[r2SCAN] Zr8Al (space group I4/mmm): ρ_calc = 6.25 g/cm^3, ΔE vs. competing phases = 47 meV/atom, E_coh = 5.55 eV/atom, density of states at the Fermi energy = 0.92 per eV per atom
[r2SCAN+rVV10] KIn3Cl4 (space group R3m, No. 160): magnetic moment = 0.00 μB per atom